Computed values

the first transition state in the aqueous cleavage of the Ti-O bond of TiF3-OTi(OH)3 (a cluster model of TiO2) by H3PO4, 3 further explicit waters, etchant at 1 mol/L, a path on which the metal first binds the new group; at this point: Ti-O forms and H transfer by B3LYP-D4/C-PCM => Ti–O(leaving group) distance 1.819 Å, imaginary frequency magnitude 48 1/cm, forming Ti–O bond distance 3.173 Å, entering group–reaction centre–leaving group angle 68 °
a-InGaZnO4 (cooling rate 270 K/ps), O atom (neighbours Zn at 1.93 Å (which has 4 O), Zn at 1.97 Å (3 O), In at 2.01 Å (4 O); 2.52 Å from the defect) at an O vacancy holding one H (charge -1; as H on metal; the missing O was bonded to 2 In, 1 Ga and 1 Zn; nearest metals Zn at 1.8 Å, In at 1.8 Å, Ga at 1.9 Å, In at 2.7 Å and Ga at 3.3 Å) by r²SCAN ΔSCF (remark: not checked against measurements; a learned potential made the glass; it may ionize in a larger cell; metals trap two of the electrons, and in HSE06 such forms are almost never as stable as charge +1; includes a lasting rearrangement of the glass; without the cell's charged background, about 0.2 eV higher per unit of positive charge) => ΔEB(O 1s) with respect to the pristine-film O average -0.46 eV
Mo(OH)Cl/β-Mo2N(001) (mixed Mo/N termination) by rev-vdW-DF2 (remark: this method missed its lab check) => ΔEf [Mo(s), HCl(g), H2O(g), H2(g) reference] -2.11 eV
c-In2O3, Co_i defect, using elemental reference phases for the atomic chemical potentials by r²SCAN with HSE06 band edges (remark: a lower state may be missing; not checked against measurements) => ΔHf (EF = E_VBM + Eg/2) 0.12 eV, stable charge state q at midgap EF 2 e
adsorbed N atom on the Ru(0001) surface, most favorable site of the most weakly adsorbed atom at a surface coverage of 10.5 N atoms per nm² (6 per supercell), the rest left on the surface by rev-vdW-DF2 (remark: metastable, as a structure with two adatoms bonded lies lower) => N z-coordinate relative to the top atoms of the clean slab (positive towards vacuum) 1.24 Å, shortest N–Ru distance 1.93 Å, r(N···N) to the closest other N in the layer 2.71 Å, Bader charge on N -0.69 e
monolayer CuInP2S6 in the CuInP2S6-type structure, with -2% strain applied biaxially, polarization flipped uniformly at constant lattice parameters by LDA (remark: not checked against measurements) => switching barrier 151.96 meV per 10-atom cell
non-crystalline SiO2 carrying 4.1 Si-CH3 moieties per nm², etch step (*O)3Si(CH3) + HF(g) + NH3(g) → (*O)3SiF + CH4(g) + NH3(g) (HF replacing CH3, with NH3 as the proton's relay), four-coordinate Si site, Si-O = 1.62/1.64/1.67 Å and Si-C = 1.85 Å in the initial state, 1.85 Å bond dissociates, 1.45 nm² periodic cell by transition-state theory on RPBE//r²SCAN+rVV10 (remark: r2SCAN+rVV10 missed its lab check on barriers; a lower path may exist; may include the release of crowding strain; one patch of a glass that a learned potential made; one site of one small amorphous model) => decadic logarithm of the barrier-crossing rate constant in s⁻¹ from the adsorbed state at 25 °C -28.3, decadic logarithm of the barrier-crossing rate constant in s⁻¹ from the adsorbed state at 250 °C -11.4, decadic logarithm of the barrier-crossing rate constant in s⁻¹ from the adsorbed state at 600 °C -2.4
HfO2 (space group Pca21), C on O's site next to a vacancy of O, charge -1, spin 1/2, on the O site with 3 Hf at a mean 2.10 Å and the O site with 4 Hf at a mean 2.18 Å, about C1 symmetry, nucleus: Hf with 5 O at 2.09 to 2.22 Å and 1 C at 2.10 Å, 3.91 Å from the atom with the most spin by r²SCAN on HSE06 geometries (remark: this charge is never the stable one; the electron may be partly the host's own) => Voronoi atomic spin population ρ 0.134 electrons
diamond cubic Si (space group Fd-3m), C on Si's site by HSE06 => stable dopant charge state q (the only one) 0.00 e
gas-phase reaction Zr(MeCp)2Me(OMe) + H2O → Zr(MeCp)Me(OH)(OMe) + MeCpH by PBE0-D3(BJ) => imaginary frequency of the transition state (absolute value) 954 1/cm, dTS(O-H), breaking bond 1.322 Å, dTS(Zr-C), breaking bond 3.773 Å, transition-state C-H bond length (bond being formed) 1.313 Å, transition-state Zr-O bond length (bond being formed) 2.129 Å
In3AlAs4 (space group P-43m), interstitial Ti, an ordered alloy by G0W0 from r²SCAN + r²SCAN+rVV10 relaxation energies (remark: a lower state may be missing; spin-orbit coupling matters here, and is left out; less sure for a partly filled d or f shell; a charge may not be stable; an unsure finite-size correction; not converged with the cell's size; not checked against measurements) => (4+/3+) charge transition level above the VBM 0.22 eV
an O vacancy near the interface of amorphous Al2O3 on β-Ga2O3(-201), 1.4 Å into the amorphous Al2O3 from interface 1, total charge +1, reaction: H in the O vacancy → the vacancy + H on a nearby anion by HSE06 + transition-state theory with a kT/h prefactor (remark: one path at one site in one model; not checked against measurements) => order of magnitude, log10(k/s⁻¹), of the forward rate with zero-point vibrational energy correction at 125 °C -22.3, order of magnitude, log10(k/s⁻¹), of the forward rate with zero-point vibrational energy correction at 400 °C -7.7
wurtzite GaN with Y on 8.33% of the cation sites, (0001) film at -1% biaxial strain, one quasi-random Ga44Y4N48 cell, lowest unconstrained path found for polarization reversal in 48 formula units by r²SCAN (remark: not checked against measurements) => barrier height for polarization switching 98.0 meV per formula unit
gaseous BrF4, name: bromine tetrafluoride by CCSD(T)//ωB97X-D3(BJ) (remark: not checked against measurements) => first vertical ionization energy 12.13 eV, adiabatic ionization energy 10.67 eV, EA_vert 4.04 eV, adiabatic electron affinity Eea 5.39 eV, VDE of the anion 5.99 eV
Si2N2O (space group Cmc2_1), (V_O + C_N) complex, charge 0, spin 1/2, about C1 symmetry, nucleus: Si with 1 O at 1.63 Å, 2 N at 1.72 Å and 1 C at 1.82 Å, 1.82 Å from the atom with the most spin by HSE06 (remark: the isotropic part lacks core polarization) => weakest principal silicon-29 hyperfine coupling 34.7 MHz, ²⁹Si A-tensor principal component of second-largest magnitude 36.4 MHz, largest-magnitude principal value of the ²⁹Si hyperfine tensor 38.2 MHz
charge-compensated Ba-doped tetragonal Hf0.5Zr0.5O2 (P42/nmc) with Ba on 3.12% of cation sites and vacancies on 1.56% of O sites, in-plane cell vectors of the polar phase's (001) plane scaled by -2% biaxial strain, own orientation of lowest energy, one special quasi-random Zr16Hf15BaO63 cell by r²SCAN+rVV10 (remark: the tetragonal cell is distorted, and is tetragonal only on average) => density 8.265 g cm⁻³, effective phonon frequency of the polar modes 259 1/cm
Ge (space group Fd-3m), under [111] uniaxial tensile stress by PBEsol (remark: not checked against measurements) => ε_eng at peak tensile stress 18.7 %
the gas-phase protolysis CoCp2 + CH3OH → Co(CH3O)Cp + CpH by transition-state theory with Eckart tunneling on PW6B95-D3(BJ)//ωB97X-D3(BJ) (remark: the same calculation in ωB97M-V missed its lab check on rates; needs a change of spin, so may be far slower) => log₁₀ of the high-pressure limiting rate coefficient in cm³ molecule⁻¹ s⁻¹ for the quartet channel at 100 °C -24.7, log₁₀ of the high-pressure limiting rate coefficient in cm³ molecule⁻¹ s⁻¹ for the quartet channel at 200 °C -22.2, log₁₀ of the high-pressure limiting rate coefficient in cm³ molecule⁻¹ s⁻¹ for the quartet channel at 300 °C -20.6, log₁₀ of the high-pressure limiting rate coefficient in cm³ molecule⁻¹ s⁻¹ for the quartet channel at 400 °C -19.4
gas-phase dissociative electron attachment e⁻ + AsMe2(iPr) → AsMe(iPr) + CH3⁻ by PBE0-D3(BJ)//ωB97X-D3(BJ) (remark: not checked against measurements) => thermochemical onset at 0 K 2.79 eV
transition state of the gas-phase insertion MoH2Cp2 + SiH2 → MoH(SiH3)Cp2, along the singlet reaction coordinate by ωB97X-D3(BJ) => d(Mo–H) of the breaking bond 2.05 Å, Mo-H Mayer bond order (breaking bond) 0.28, forming Mo–Si bond length 2.73 Å, Mayer bond order of the developing molybdenum–silicon bond 0.67, forming Si–H bond length 1.60 Å, Mayer bond order of the developing silicon–hydrogen bond 0.68
reaction Mo((CH3)3CN)2(N(CH3)2)* → Mo((CH3)3CN)2* + N(CH3)2* on Si-terminated hexagonal MoSi2(10-11) by rev-vdW-DF2 (remark: this method puts whole depositions too far uphill) => ΔE of reaction with adsorbates at infinite separation -0.49 eV
Ni at the metal/ceramic-type coincidence boundary joining Cu(111) to the Si-terminated (111) face of 3C-SiC, 1 solute per 0.72 nm², 13:9 surface unit cell match, twist angle 13.9°, SiC strain -1.4% and -1.4% by r²SCAN (remark: this method missed its lab check; an idealized interface, with no sites tried inside the SiC; the conductor would break within itself first; includes a transfer of charge that parted faces wouldn't have) => Rice-Wang strengthening energy per solute atom (positive = strengthening, negative = embrittling), solute remaining on the SiC surface 0.39 eV, change in Griffith work of interfacial separation due to the solute, per unit area, solute on the SiC free surface after cleavage 0.09 J/m^2
Si3N4 (amorphous, 4.3 NH2 + 4.3 NH per nm²), surface N atom (bonded to 3 Si; 3.7 Å below the adsorbate-free surface's top heavy atom) beside intact adsorbed Hf(NMe2)4, adsorption density 0.86 nm⁻² by r²SCAN ΔSCF on r²SCAN+rVV10 geometries (remark: its lab check passed, but had no case like this; one small patch, and a learned potential made the glass; the surface is metastable, as it has a lower form; a bond of the surface opens) => N 1s core-electron binding energy (CEBE) from the adsorbate-free substrate's vacuum level on a scale anchored to one measured line 401.22 eV, ΔEB(N 1s) relative to the substrate line 0.20 eV, N 1s XPS shift due to initial-state effects, measured from the substrate's own peak 0.44 eV, final-state component of the N 1s CLS (referenced to the substrate line) -0.24 eV
slab model of the monoclinic ZrO2 (111) surface (P21/c, free-standing, 2 cation layers), clean surface by r²SCAN+rVV10 (remark: not checked against measurements) => ⟨M–O⟩ bond length of 2-coordinated surface O atoms 2.01 Å, Bader partial charge averaged over surface oxygen atoms bridging 2 cations -1.27 e, ⟨M–O⟩ bond length of 3-coordinated surface O atoms 2.15 Å, Bader partial charge averaged over surface oxygen atoms bridging 3 cations -1.33 e, ⟨M–O⟩ bond length of 4-coordinated surface O atoms 2.21 Å, Bader partial charge averaged over surface oxygen atoms bridging 4 cations -1.34 e
isolated In⁰–Pt⁰ atom pair, different orbitals for different spins, lowest state found by scalar-relativistic r²SCAN => excess of α over β electrons at an interatomic distance of 1.8 Å 1, excess of α over β electrons at an interatomic distance of 2 Å 1, excess of α over β electrons at an interatomic distance of 2.2 Å 1
Mo (space group Im-3m), free-standing (100) nanofilm (thickness 3 nm), 19 monolayers, 300 K, transport along [011] by r²SCAN (remark: not checked against measurements) => ballistic conductance per unit width for a Fermi level shift of -0.2 eV 33.2 G₀/nm, ballistic conductance per unit width for a Fermi level shift of -0.1 eV 29.5 G₀/nm, ballistic conductance per unit width for a Fermi level shift of +0.1 eV 31.3 G₀/nm, ballistic conductance per unit width for a Fermi level shift of +0.2 eV 34.8 G₀/nm
transfer of SiH2 from adsorbed cyclo[C(CH2CH3)(SiH2)CHCHCHCH] to the Si-terminated (111) face of NiSi2 to leave an adsorbed EtCp ligand by harmonic transition-state theory on RPBE//rev-vdW-DF2 => log10 of the forward rate constant in s⁻¹ at 200 °C 3.3, log10 of the forward rate constant in s⁻¹ at 300 °C 5.0, log10 of the forward rate constant in s⁻¹ at 400 °C 6.2, log10 of the reverse rate constant in s⁻¹ at 300 °C, per site at unit coverages 0.5
HfZrO4 (space group Pc), N_O defect, polar orthorhombic phase, Hf and Zr in alternate (001) planes, charge 0, spin 1/2, on the O site with 2 Hf and 1 Zr at a mean 2.11 Å, about C1 symmetry, nucleus: Zr with 6 O at 2.04 to 2.29 Å and 1 N at 2.20 Å, 2.2 Å from the atom with the most spin by DD-PBE0 on HSE06 geometries (remark: this charge is never the stable one) => ⁹¹Zr nuclear quadrupole coupling constant (NQCC) 15.5 MHz, Voronoi atomic spin population ρ -0.006 electrons
gas-phase reaction Rh(cod)Cp → Rh(cyclo[CH2CH2CHCHCH2CHCHCH]) + CpH, cod: 1,5-cyclooctadiene by PBE0-D3(BJ) (remark: the same calculation in ωB97M-V missed its lab check on main-group barriers; the saddle lies below the separated products) => transition-state enthalpy relative to reactants at 298 K, one step 329.6 kJ mol⁻¹, entropy change on activation at 298 K and 1 bar, one step -5 J/(mol K)
gas-phase reaction SiH2Me2 + HF → SiH2MeF + CH4 by transition-state theory on CCSD(T)//PBE0-D3(BJ) (remark: not checked against measurements; the barrier from the reactants' complex may be much higher) => common logarithm of the pseudo-unimolecular rate constant in s⁻¹ at 200 °C with the co-reactant at 100 Pa -14.1, common logarithm of the pseudo-unimolecular rate constant in s⁻¹ at 300 °C with the co-reactant at 100 Pa -11.1, common logarithm of the pseudo-unimolecular rate constant in s⁻¹ at 400 °C with the co-reactant at 100 Pa -9.0
the gas-phase dissociation CHF2I⁻ (in loosely held pieces) → CHF2 + I⁻ by ωB97M-V//ωB97X-D3(BJ) (remark: not checked against measurements) => E_diss at 0 K 0.42 eV
Si dangling bond (O_3≡Si•) near the nitrided SiO2/Si(110) interface, depth in a-SiO2 = 6.1 Å, relative to interface 1 by HSE06 (remark: one site in one model; a little of the charge lies in the stack's own bands; has a partly filled orbital) => net spin moment of the cell at charge -1 0.00 Bohr magnetons, d(Si–O), shortest bond of the Si atom, q = -1 1.707 Å, IAO charge of the Si atom, charge state -1 0.92 e, Hirshfeld spin moment of the Si atom carrying the most spin, charge state -1 0.15 Bohr magnetons